[r2SCAN+rVV10] Y6GeTe5 (C2/m): ε″ (interband, 0.5 eV) = 37, ε″ (interband, 0.75 eV) = 23, ε″ (interband, 1 eV) = 8.2, ε″ (interband, 1.25 eV) = 4.1, ε″ (interband, 1.5 eV) = 2.9, ε″ (interband, 2 eV) = 4.0
[r2SCAN meta-GGA] cubic Fe4 Mn1 Ru1 (F-43m): ε″ (interband, 0.5 eV) = 35, ε″ (interband, 0.75 eV) = 82, ε″ (interband, 1 eV) = 71, ε″ (interband, 1.25 eV) = 51, ε″ (interband, 1.5 eV) = 29, ε″ (interband, 2 eV) = 27
[r2SCAN meta-GGA] monoclinic Au2 Cu1 Sn4 (C2/m): ε″ (interband, 0.5 eV) = 77, ε″ (interband, 0.75 eV) = 73, ε″ (interband, 1 eV) = 61, ε″ (interband, 1.25 eV) = 49, ε″ (interband, 1.5 eV) = 39, ε″ (interband, 2 eV) = 22
[r2SCAN meta-GGA] DyMg3 (Fm-3m): ε″ (interband, 3 eV) = 14, ε″ (interband, 5 eV) = 3.9
[r2SCAN meta-GGA] La3Rh7Pd2 (R-3m): ε″ (interband, 3 eV) = 18, ε″ (interband, 5 eV) = 8.7
[r2SCAN meta-GGA] orthorhombic In2 Mg1 Sn3 (Cmmm): ε″ (interband, 3 eV) = 10, ε″ (interband, 5 eV) = 2.3
[r2SCAN meta-GGA] monoclinic Sb1 Zr5 (C2/m): ε″ (interband, 3 eV) = 16, ε″ (interband, 5 eV) = 11
[r2SCAN meta-GGA] Ca4Ga3Ge (Pmm2): ε″ (interband, 3 eV) = 11, ε″ (interband, 5 eV) = 6.1
[r2SCAN meta-GGA] hexagonal Ag1 La1 Sn1 (P6_3mc): ε″ (interband, 0.5 eV) = 4.3, ε″ (interband, 0.75 eV) = 12, ε″ (interband, 1 eV) = 18, ε″ (interband, 1.25 eV) = 19, ε″ (interband, 1.5 eV) = 36, ε″ (interband, 2 eV) = 21
[r2SCAN meta-GGA] tetragonal Ag1 Ge4 La2 Pt3 (P-4m2): ε″ (interband, 0.5 eV) = 48, ε″ (interband, 0.75 eV) = 35, ε″ (interband, 1 eV) = 25, ε″ (interband, 1.25 eV) = 20, ε″ (interband, 1.5 eV) = 17, ε″ (interband, 2 eV) = 12
[r2SCAN meta-GGA] cubic Ag1 Ca1 In1 Pd1 (F-43m): ε″ (interband, 3 eV) = 4.9, ε″ (interband, 5 eV) = 5.8
[r2SCAN meta-GGA] AgBiVO5 (C2/c): ε″ (interband, 3 eV) = 3.0, ε″ (interband, 5 eV) = 5.2
[r2SCAN meta-GGA] orthorhombic Cu1 Nb6 Ru5 (Immm): ε″ (interband, 3 eV) = 25, ε″ (interband, 5 eV) = 15
[r2SCAN meta-GGA] SrAgZnGa2 (I-4m2): ε″ (interband, 3 eV) = 11, ε″ (interband, 5 eV) = 5.1
[r2SCAN+rVV10] trigonal Ba1 Bi2 Mg1 Zn1 (P3m1): ε″ (interband, 0.5 eV) = 3.1, ε″ (interband, 0.75 eV) = 2.8, ε″ (interband, 1 eV) = 2.9, ε″ (interband, 1.25 eV) = 3.7, ε″ (interband, 1.5 eV) = 5.1, ε″ (interband, 2 eV) = 13
[r2SCAN meta-GGA] Nb4SiB (P4/mcc): ε″ (interband, 0.5 eV) = 46, ε″ (interband, 0.75 eV) = 43, ε″ (interband, 1 eV) = 39, ε″ (interband, 1.25 eV) = 35, ε″ (interband, 1.5 eV) = 36, ε″ (interband, 2 eV) = 28
[r2SCAN+rVV10] monoclinic ordered PtTe1.5Se0.5 (C2/m): ε″ (interband, 3 eV) = 12, ε″ (interband, 5 eV) = 6.8
[r2SCAN meta-GGA] orthorhombic Ge2 Li1 Sr1 (Pnma): ε″ (interband, 0.5 eV) = 8.3, ε″ (interband, 0.75 eV) = 5.3, ε″ (interband, 1 eV) = 4.1, ε″ (interband, 1.25 eV) = 4.0, ε″ (interband, 1.5 eV) = 6.6, ε″ (interband, 2 eV) = 11
[r2SCAN meta-GGA] monoclinic Ag8 Au2 Zn1 (C2/m): ε″ (interband, 0.5 eV) = 98, ε″ (interband, 0.75 eV) = 28, ε″ (interband, 1 eV) = 11, ε″ (interband, 1.25 eV) = 5.5, ε″ (interband, 1.5 eV) = 3.3, ε″ (interband, 2 eV) = 1.5
[r2SCAN meta-GGA] orthorhombic C4 Pt1 Zr6 (Cmcm): ε″ (interband, 3 eV) = 12, ε″ (interband, 5 eV) = 9.8
[r2SCAN meta-GGA] rhombohedral Cd1 O8 Pb1 Tl4 (R3m): ε″ (interband, 0.5 eV) = 21, ε″ (interband, 0.75 eV) = 28, ε″ (interband, 1 eV) = 13, ε″ (interband, 1.25 eV) = 4.0, ε″ (interband, 1.5 eV) = 1.6, ε″ (interband, 2 eV) = 0.75
[r2SCAN meta-GGA] TbRuGe (Pnma): ε″ (interband, 0.5 eV) = 41, ε″ (interband, 0.75 eV) = 29, ε″ (interband, 1 eV) = 24, ε″ (interband, 1.25 eV) = 27, ε″ (interband, 1.5 eV) = 22, ε″ (interband, 2 eV) = 17
[r2SCAN meta-GGA] tetragonal Fe1 Mg1 P1 (P4/nmm): ε″ (interband, 0.5 eV) = 9.5, ε″ (interband, 0.75 eV) = 7.9, ε″ (interband, 1 eV) = 6.0, ε″ (interband, 1.25 eV) = 7.1, ε″ (interband, 1.5 eV) = 9.1, ε″ (interband, 2 eV) = 16
[r2SCAN meta-GGA] tetragonal Ga1 In1 Sn1 (I4mm): ε″ (interband, 0.5 eV) = 225, ε″ (interband, 0.75 eV) = 91, ε″ (interband, 1 eV) = 64, ε″ (interband, 1.25 eV) = 49, ε″ (interband, 1.5 eV) = 40, ε″ (interband, 2 eV) = 18
[r2SCAN meta-GGA] Zr12AlSn3 (P4/mmm): ε″ (interband, 0.5 eV) = 84, ε″ (interband, 0.75 eV) = 60, ε″ (interband, 1 eV) = 44, ε″ (interband, 1.25 eV) = 36, ε″ (interband, 1.5 eV) = 30, ε″ (interband, 2 eV) = 16
[r2SCAN meta-GGA] tetragonal ordered ZrNiCuIn0.5Al0.5 (P-4m2): ε″ (interband, 0.5 eV) = 12, ε″ (interband, 0.75 eV) = 46, ε″ (interband, 1 eV) = 39, ε″ (interband, 1.25 eV) = 29, ε″ (interband, 1.5 eV) = 21, ε″ (interband, 2 eV) = 14
[r2SCAN meta-GGA] monoclinic Au6 Mg1 Zr1 (C2/m): ε″ (interband, 3 eV) = 15, ε″ (interband, 5 eV) = 7.1
[r2SCAN meta-GGA] hexagonal Au1 Ge1 Y1 (P6_3mc): ε″ (interband, 3 eV) = 12, ε″ (interband, 5 eV) = 8.5
[r2SCAN meta-GGA] Ti6SiSb2 (P-62m): ε″ (interband, 0.5 eV) = 42, ε″ (interband, 0.75 eV) = 48, ε″ (interband, 1 eV) = 41, ε″ (interband, 1.25 eV) = 39, ε″ (interband, 1.5 eV) = 38, ε″ (interband, 2 eV) = 14
[r2SCAN meta-GGA] cubic As1 Pd1 Rh1 (F-43m): ε″ (interband, 3 eV) = 10, ε″ (interband, 5 eV) = 7.8
[r2SCAN meta-GGA] Ta5GaSn2 (I4/mcm): ε″ (interband, 3 eV) = 16, ε″ (interband, 5 eV) = 11
[r2SCAN meta-GGA] orthorhombic Ba2 Pt2 Zn1 (Fdd2): ε″ (interband, 3 eV) = 9.7, ε″ (interband, 5 eV) = 5.8